Simulation summary

Ba3Ti2O6 (I4/mmm) was studied in r2SCAN, where its bulk modulus B equals 106 GPa. GaS (R-3m) was studied in r2SCAN+rVV10, where its bulk modulus B equals 36 GPa. As measured, GaS (P63/mmc) has a bulk modulus of 37 GPa. Within r2SCAN+U+rVV10, Magnéli phase V4O7 is found to have a bulk modulus B of 221 GPa. FeB-type MnB (Pnma) was studied in r2SCAN, where its bulk modulus B equals 272 GPa. Within r2SCAN+U, SrFe2O4 (P21/c) is found to have a bulk modulus B of 82 GPa. Within r2SCAN+rVV10, ZrNCl (R-3m) is found to have a bulk modulus B of 55 GPa. La2Mn3Cu9As7 (P-6) was studied in r2SCAN, where its bulk modulus B equals 101 GPa. Within r2SCAN+rVV10, Cu2CdSnTeSe3 (Cm) is found to have a bulk modulus B of 60 GPa. Zr2TlC (P63/mmc) was studied in r2SCAN, where its bulk modulus B equals 126 GPa. Within r2SCAN+rVV10, V2O3(SeO4)2 (C2/c) is found to have a bulk modulus B of 46 GPa. RbAuTe (P63/mmc) was studied in r2SCAN+rVV10, where its bulk modulus B equals 34 GPa. GaAlTe3 (Cc) was studied in r2SCAN+rVV10, where its bulk modulus B equals 31 GPa. Ca2BN2F (Pnma) was studied in r2SCAN, where its bulk modulus B equals 84 GPa. Within PBEsol, Fe3B2 (P4/mbm) is found to have a bulk modulus B of 261 GPa. Within r2SCAN, Fe3Co4 (I4/mmm) is found to have a bulk modulus B of 203 GPa. Within r2SCAN, Hf5AgSn3 (P63/mcm) is found to have a bulk modulus B of 126 GPa.